OSG (SiCOH) with a Si-CH₂-Si to Si-O-Si ratio of 1:3 (Si₃₂C₁₆O₄₈H₃₂ cell), reaction Si-O + NH3 → Si-NH2 + H-O of one molecule with one Si-O bond, at one Si–O–Si linkage of 131°, 1.62 Å breaking bond selected for a low-energy final state, target Si bonded to 4 O, leaving O to 2 Si by transition-state theory on r2SCAN+rVV10 (remark: not checked against measurements; the glass is a bond-switching model; no tunnelling or back reaction) => log10(A/s⁻¹) at 25 °C (ZPE term included in A) 10.7, lg k at 400 °C (rate constant k in s⁻¹, reactant molecule already beside the bond) -11.5, log₁₀ of the pseudo-first-order rate constant per bond in s⁻¹, in equilibrium with gas at 1 bar and 400 °C -13.8, log10(A/s⁻¹) at 400 °C (ZPE term included in A) 10.2, lg k at 900 °C (rate constant k in s⁻¹, reactant molecule already beside the bond) -2.4, log₁₀ of the pseudo-first-order rate constant per bond in s⁻¹, in equilibrium with gas at 1 bar and 900 °C -5.7